Simulation summary

According to r2SCAN, monoclinic CaTiO3 [P21/c] has a computed bandgap of 3.87 eV. When CaTiO3 (Pnma) is measured, the band gap is 3.6 eV (approximate).
According to PBE0, rhombohedral SrGe(BO3)2 [R-3] has a total magnetic moment per atom of 0.00 μ_B/atom.
According to PBE0, rhombohedral TlPbF3 [R3c] has a formation energy of -2.14 eV/atom.
At the rev-vdW-DF2 level, orthorhombic MgCl2·H2O [Pmn21] shows a total magnetic moment per atom of 0.00 μ_B/atom.
According to PBE, hexagonal TbRhSn [P-62m] (remark: 4f moments left out) has a total magnetic moment per atom of 0.00 μ_B/atom.
According to HSEsol, cubic Li3PSe4 [P-43m] has a computed bandgap of 1.36 eV.
According to HSE06+D3, cubic Na2Hg2Te3 [I213] has a computed bandgap of 1.14 eV.
According to r2SCAN, orthorhombic MgMnSe2 [Pmma] has a maximum spin polarization of the current over all directions of 0.0 %, a maximal altermagnetic spin-splitting energy of 0.00 eV, a mean altermagnetic band splitting of 0.000 eV and an E(lowest non-altermagnetic order) − E(lowest altermagnetic order) of -1.2 meV per magnetic atom.
At the r2SCANh level, tetragonal Rb2NbOCl5 [I4mm] shows a total magnetic moment per atom of 0.00 μ_B/atom.
According to r2SCAN+rVV10, monoclinic Cs2RbYBr6 [P21/c] has a calculated density of 3.78 g/cm3, a decomposition energy (negative if stable) of 24 meV/atom and a cohesive energy of 3.68 eV/atom.
According to PBEsol+DMFT at 600 K, A-site-ordered perovskite Cu3Mn4ThO12 has a proportion of states on the magnetic ions at the poorer edge of the DMFT band gap, defined as 0 if the gap is absent or set by a broad band of 0.0 % and a DMFT average long-lived local moment per Mn atom of 2.8 μB.
According to r2SCAN+rVV10, monoclinic Ba2NiC2Te [P2/c] has an average volume per atom of 27.9 A^3/atom.